Calculated properties

RbKAgF6 (Cm, No. 8); DFT-r2SCAN; hole effective mass along the b axis 14 m0
Mg2In3VS8 (R-3m, No. 166); DFT-r2SCAN; m_h* (ab plane) 2.5 m0; c-axis hole effective mass 9.8 m0
C6H6NO8PrS (P-1, No. 2); r2SCAN+rVV10; hole effective mass at 10° from the c axis 9.7 m0; m_h* (6° from a) 10 m0
Cs2CaMgAs2 (P-4m2, No. 115); r2SCAN+rVV10; m_h* (ab plane) 2.0 m0; c-axis hole effective mass 6.5 m0
Sr2LaGaSe5 (Cmc2_1, No. 36); r2SCAN+rVV10; hole effective mass along the b axis 0.45 m0; hole eff. mass (a direction) 2.5 m0; c-axis hole effective mass 3.5 m0
BaGaAlTe4 (P4/nbm, No. 125); r2SCAN+rVV10; m_h* (ab plane) 0.79 m0; c-axis hole effective mass 0.83 m0
LiAgCu2Cl4 (I-42m); DFT-r2SCAN; m_h* (ab plane) 2.7 m0; c-axis hole effective mass 6.1 m0
Gd(C2O4)Cl·3H2O (P2_1/c, No. 14); r2SCAN+rVV10; hole effective mass along the b axis 4.9 m0; hole effective mass at 12° from the c axis 16 m0
Na3(H2SO4)(HSO4)3 (P1, No. 1); DFT-r2SCAN; effective mass of holes in a direction inclined at 14° to [110] 37 m0
BaGeSe3 (Cmce); r2SCAN+rVV10; hole eff. mass (a direction) 0.25 m0; hole effective mass along the b axis 1.6 m0; c-axis hole effective mass 5.1 m0
La3Fe2Cr2CmO12 (Pmm2, No. 25); r2SCAN+U; hole eff. mass (a direction) 3.0 m0; hole effective mass along the b axis 3.5 m0; c-axis hole effective mass 47 m0
C8H20AlNO (P-1, No. 2); r2SCAN+rVV10; m_h* (5° from a) 4.8 m0; valence-band hole effective mass at an angle of 13° to the reciprocal axis c* 20 m0
Co3PaO6 (P-1); r2SCAN+U; effective hole mass along a direction 11 degrees from the crystallographic b axis 0.95 m0; m_h* (11° from a) 1.7 m0; valence-band hole effective mass at an angle of 7° to the reciprocal axis c* 5.0 m0
Na3CuH4 (Pmn21); DFT-r2SCAN; c-axis hole effective mass 0.65 m0; hole eff. mass (a direction) 4.2 m0; hole effective mass along the b axis 6.8 m0
TlCrAsO6 (C2, No. 5); DFT-r2SCAN; effective mass of holes in a direction inclined at 19° to [10−1] 1.3 m0; effective mass of holes in a direction inclined at 22° to [101] 3.6 m0; hole effective mass along the b axis 3.9 m0
TlYHgF6 (P312, No. 149); DFT-r2SCAN; m_h* (ab plane) 2.0 m0; c-axis hole effective mass 2.2 m0
K2YAcTe4 (P2/m); r2SCAN+rVV10; m_h* (2° from a) 0.46 m0; hole effective mass along the b axis 0.58 m0; valence-band hole effective mass at an angle of 2° to the reciprocal axis c* 2.2 m0
C12H13Br2N3Pd (P-1, No. 2); r2SCAN+rVV10; effective mass of holes in a direction inclined at 4° to [1−10] 8.9 m0; valence-band hole effective mass at an angle of 13° to the reciprocal axis c* 24 m0
Cs4LaPm3Se8 (R-3m, No. 166); r2SCAN+rVV10; m_h* (ab plane) 0.62 m0; c-axis hole effective mass 3.5 m0
CsKTl2Te2 (P-3m1, No. 164); r2SCAN+rVV10; m_h* (ab plane) 0.66 m0; c-axis hole effective mass 1.4 m0
LaAs3S6 (P2_1/m, No. 11); r2SCAN+rVV10; valence-band hole effective mass at an angle of 8° to the reciprocal axis c* 1.5 m0; hole effective mass along the b axis 1.7 m0; m_h* (8° from a) 3.1 m0
CdNi(TeO3)2 (P1, No. 1); r2SCAN+U; effective mass of holes in a direction inclined at 21° to [110] 1.3 m0; effective mass of holes in a direction inclined at 15° to [101] 1.7 m0; effective mass of holes in a direction inclined at 28° to [011] 3.4 m0
Na3Br2Cl (Immm, No. 71); r2SCAN+rVV10; hole eff. mass (a direction) 0.75 m0; hole effective mass along the b axis 3.7 m0
MgCdTe2 (Pmc2_1, No. 26); r2SCAN+rVV10; hole eff. mass (a direction) 1.0 m0; hole effective mass along the b axis 1.1 m0; c-axis hole effective mass 1.4 m0
Mg3CdBr8 (R-3m, No. 166); r2SCAN+rVV10; m_h* (ab plane) 2.4 m0; c-axis hole effective mass 3.0 m0
CrV2O6 (Pc); r2SCAN+U; hole mass 8° off the bc-plane normal 4.6 m0; hole effective mass along the b axis 8.1 m0; hole effective mass at 8° from the c axis 8.4 m0
KSr2TaO5 (Immm); DFT-r2SCAN; hole effective mass along the b axis 1.4 m0; c-axis hole effective mass 12 m0; hole eff. mass (a direction) 17 m0
C16H11N3 (P-1); r2SCAN+rVV10; hole mass 26° off the bc-plane normal 7.6 m0; effective mass of holes in a direction inclined at 13° to [10−1] 12 m0; effective mass of holes at 14° to the ac-plane normal 24 m0
K2NbO2F3 (Pnma, No. 62); DFT-r2SCAN; hole effective mass along the b axis 4.1 m0
MnPd2O6 (Pnnm); DFT-r2SCAN; hole effective mass along the b axis 5.2 m0; hole eff. mass (a direction) 7.6 m0; c-axis hole effective mass 12 m0
Al2Te2Se (Imm2, No. 44); r2SCAN+rVV10; hole eff. mass (a direction) 0.41 m0; c-axis hole effective mass 1.6 m0; hole effective mass along the b axis 19 m0
Cs2GeF4 (P21/m); DFT-r2SCAN; effective mass of holes in a direction inclined at 16° to [10−1] 9.0 m0; hole effective mass along the b axis 15 m0; hole effective mass along [101] 17 m0